{"compound": "ferroelectric orthorhombic hafnium dioxide", "system": "Ta on the Hf site (Ta_Hf), charge -2, spin 1/2, about C1 symmetry, nucleus: Hf with 7 O at 2.04 to 2.24 Å, 3.38 Å from the atom with the most spin", "method": "HSE06", "remark": "this charge is never the stable one; the electron may be partly the host's own", "net spin on the atom (in its Voronoi cell) [electrons]": 0.009, "net s spin on the atom (in its PAW sphere) [electrons]": 0.001, "net d spin on the atom (in its PAW sphere) [electrons]": 0.008}
{"compound": "gas-phase protolysis MoCp2Cl2 + HCl → MoCpCl3 + CpH", "method": "transition-state theory with Eckart tunneling on r2SCAN-D4//ωB97X-D3(BJ)", "remark": "the same calculation in ωB97M-V missed its lab check on rates; part of the path wasn't followed, so the barrier may be higher; needs a change of spin, so may be far slower; another path, which needs no crossing of spins, may set the rate", "log10 of the rate constant in cm³ molecule⁻¹ s⁻¹ (100 °C, triplet path, high-pressure limit)": -25.7, "log10 of the rate constant in cm³ molecule⁻¹ s⁻¹ (200 °C, triplet path, high-pressure limit)": -23.0, "log10 of the rate constant in cm³ molecule⁻¹ s⁻¹ (300 °C, triplet path, high-pressure limit)": -21.2, "log10 of the rate constant in cm³ molecule⁻¹ s⁻¹ (400 °C, triplet path, high-pressure limit)": -19.9}
{"compound": "elemental ruthenium (Ru)", "space_group": "Fm-3m, cubic", "system": "[210] tensile deformation with full transverse and shear relaxation", "method": "PBEsol", "remark": "past the first instability in r2SCAN", "true tensile stress (at 7.5% tensile strain) [GPa]": 28.1, "true tensile stress (at 10% tensile strain) [GPa]": 34.6, "true tensile stress (at 12.5% tensile strain) [GPa]": 39.4, "true tensile stress (at 15% tensile strain) [GPa]": 42.4, "true tensile stress (at 16% tensile strain) [GPa]": 42.6, "true tensile stress (at 17.5% tensile strain) [GPa]": 42.1}
{"compound": "N-covered InP(110) at a coverage of 1.4 N atoms/nm², starting from the clean surface", "system": "reaction N(g) → N(surface), in-plane supercell area: 1.47 nm2", "method": "rev-vdW-DF2//r2SCAN+rVV10", "remark": "r2SCAN+rVV10 missed its lab check on metals; a rebuilt layer, which a real surface needn't reach; this coverage is unstable against its neighbours, or a lower structure was missed", "mean reaction energy (from zero up to this coverage) [eV]": -4.47}
{"compound": "gaseous Co(CO)(NO)(NMe3)", "system": "name: carbonyl(nitrosyl)(trimethylamine)cobalt", "method": "r2SCAN-D4//ωB97X-D3(BJ)", "remark": "not checked against measurements", "vertical ionization energy [eV]": 6.76, "adiabatic ionization energy [eV]": 6.79, "adiabatic electron affinity [eV]": 0.43, "anion vertical detachment energy [eV]": 0.98}
{"compound": "amorphous In-Ga-Zn-O (In:Ga:Zn = 2:1:3)", "system": "O atom (bonded to 3 In and 1 Zn; 3.31 Å from the defect) at an O vacancy holding one H (charge -1; as H on metal; the missing O was bonded to 2 In and 1 Ga; nearest metals In at 1.9 Å, Ga at 1.9 Å, In at 2.4 Å, Zn at 2.6 Å and Zn at 3.3 Å)", "method": "LAK on r2SCAN geometries", "remark": "such values missed their lab check; a learned potential made the glass; it may ionize in a larger cell; metals trap two of the electrons, and in HSE06 such forms are almost never as stable as charge +1", "quadrupole coupling C_Q of ¹⁷O [MHz]": 2.20}
{"compound": "β-Si3N4(0001) surface with 6.0 F and 6.0 NH per nm²", "system": "Cl atom (bonded to Ta; Cl-Ta 2.24 Å) of intact adsorbed TaCl5, adsorbate coverage of 0.67 per nm²", "method": "r2SCAN+rVV10", "height above the adsorbate-free surface's top heavy atom [Å]": 4.6}
{"compound": "gas-phase ligand-exchange reaction MoH3Cl2 + SiH4 → MoH4Cl + SiH3Cl", "method": "r2SCAN-D4//ωB97X-D3(BJ)", "remark": "not checked against measurements", "reaction enthalpy at 298 K [kJ/mol]": 72.2}
{"compound": "monoclinic zirconium oxide", "system": "native O interstitial complexed with Nb on the Zr site (O_i–Nb_Zr), charge -2, spin 1/2, about C1 symmetry, nucleus: O with 1 Nb at 2.04 Å, 3 Zr at 2.14 to 2.85 Å and 1 O at 2.32 Å, 2.04 Å from the atom with the most spin", "method": "r2SCAN on HSE06 geometries", "quadrupole coupling eQVzz/h of ¹⁷O [MHz]": -1.95, "net spin on the atom (in its Voronoi cell) [electrons]": 0.024}
{"compound": "aqueous cleavage of the Hf-O bond of HfF3-OSi(OH)3 (a cluster model of a silicate of Hf) by water", "system": "pure-water hydrolysis, 3 explicit water molecules added", "method": "LC-ωPBE-D3(BJ)/SMD//B3LYP-D4", "remark": "this method missed its lab check; the metal has fewer neighbors than in many solids, so may react far more easily than its film; the metal may hold too few waters; ωB97M-V's barriers on metals are below measured ones; forms with a further bridge, which can be much lower, were left out", "Gibbs energy barrier at 25 °C (largest rise from the reactants or any minimum reached first) [kJ/mol]": 62.0, "log10 of the Eyring rate per bond in s⁻¹ (25 °C, in pure water)": 1.9}
{"compound": "aqueous cleavage of the Si-O bond of Si(CH3)2-O in the ring Si(CH3)2O(SiH2O) (a cluster model of a low-k organosilicate) by water (helped by H3PO4)", "system": "extra explicit waters: 3, etchant: 1 M, mechanism: associative", "method": "LC-ωPBE-D3(BJ)/SMD//B3LYP-D4", "remark": "this method missed its lab check", "Gibbs energy barrier at 25 °C (largest rise from the reactants or any minimum reached first) [kJ/mol]": 43.5, "log10 of the Eyring rate per bond in s⁻¹ (25 °C, 1 mol/L of etchant)": 5.2}
{"compound": "ferroelectric lithium metaniobate", "space_group": "R3c, rhombohedral", "system": "Re on the Nb site (Re_Nb)", "method": "HSE06", "remark": "a further charge may be stable", "highest stable charge [e]": 2}
{"compound": "Zn at the coincidence interface of Mo(110) with Ta-terminated WC-type TaN(0001)", "system": "one solute atom per 1.05 nm², matched at 15:14 surface cells, rotated by 0.4°, TaN strained by 1.4% and -0.7%", "method": "PBEsol", "remark": "the same calculation in r2SCAN missed its lab check; an idealized interface, with no sites tried inside the TaN", "Rice-Wang change in the work of separation per solute atom (negative if embrittling) (solute on the Mo fracture surface) [eV]": -0.76}
{"compound": "gallium(III) antimonide (GaSb)", "space_group": "F-43m, cubic", "system": "(100) equi-biaxial tensile straining with free Poisson relaxation perpendicular to the plane", "method": "r2SCAN", "in-plane normal stress (along [010], at the highest stress, positive in tension) [GPa]": 7.25, "in-plane normal stress (perpendicular to [010] in the plane, at the highest stress, positive in tension) [GPa]": 7.25, "shortest Ga-Sb distance (among the unstrained crystal's neighbours, at the highest stress) [Å]": 2.81, "longest Ga-Sb distance (among the unstrained crystal's neighbours, at the highest stress) [Å]": 2.81}
{"compound": "IrCl3(ads) on C2H5-precovered Ir(111) with a C2H5 areal density of 4.8 × 10^14 cm⁻²", "system": "periodic surface cell of 1.03 square nanometres", "method": "r2SCAN+rVV10//rev-vdW-DF2", "remark": "the same calculation in rev-vdW-DF2 missed its lab check on clean surfaces", "adsorption energy (negative if bound) [eV]": -4.07}
{"compound": "h-BN", "space_group": "P63/mmc", "system": "Al on B's site next to N on B's site, at the measured lattice, charge 0", "method": "r2SCAN", "remark": "such values missed their lab check, which had only other elements", "initial-state B 1s binding-energy shift from the perfect crystal (one atom 4.0 Å from the defect's centre) [eV]": 0.79}